Computed values

LAK predicts that ordered TaVSi$_2$Sb$_{0.5}$P$_{1.5}$ (I4mm) (remark: doubtful: it includes the strain energy of another functional's geometry) has a mixing energy relative to TaVSi$_2$Sb$_2$ and TaVSi$_2$P$_2$ in the P4mm structure of 91.50 meV per atom.